Mn8ScGe4 (P6/mmm, no. 191) by r2SCAN meta-GGA => total magnetic moment per atom 0.00 μB per atom